Q: What does r2SCAN+rVV10 give for Ba2SiTe5 (Pnma)?
A: The first-neighbor distance r(Si–Te) is 2.50 Å, the shortest Te–Te distance is 2.81 Å and the first-neighbor distance r(Ba–Te) is 3.54 Å.

Task: estimate the r2SCAN result for SnSc6Se3S2 (C2/m).
Answer: first-neighbor distance r(Sc–S) 2.57 Å, first-neighbor distance r(Sc–Se) 2.68 Å and first-neighbor distance r(Sc–Sn) 2.78 Å

Q: What does r2SCAN give for Cu2PdMg (P4/mmm)?
A: The shortest Cu–Cu distance is 2.64 Å and the first-neighbor distance r(Mg–Pd) is 2.64 Å.

Task: estimate the r2SCAN+rVV10 result for C15H15BrN4 (P21/m).
Answer: first-neighbor distance r(C–H) 1.07 Å, first-neighbor distance r(C–N) 1.32 Å, shortest C–C distance 1.35 Å and first-neighbor distance r(H–Br) 2.50 Å

Task: estimate the r2SCAN result for Ga8Co4Sc (I4/mmm).
Answer: first-neighbor distance r(Co–Ga) 2.46 Å and first-neighbor distance r(Sc–Ga) 2.79 Å

Task: estimate the r2SCAN+rVV10 result for C8H14CuN4O6 (P21).
Answer: first-neighbor distance r(N–H) 1.01 Å, first-neighbor distance r(C–H) 1.09 Å, first-neighbor distance r(C–O) 1.23 Å and first-neighbor distance r(Cu–O) 1.94 Å

Task: estimate the r2SCAN result for AuAs3 (Pmm2).
Answer: shortest As–As distance 2.46 Å and first-neighbor distance r(Au–As) 2.68 Å

Task: estimate the r2SCAN result for RuNaFr2F6 (Fm-3m).
Answer: first-neighbor distance r(Ru–F) 2.02 Å, first-neighbor distance r(Na–F) 2.42 Å and first-neighbor distance r(Fr–F) 3.15 Å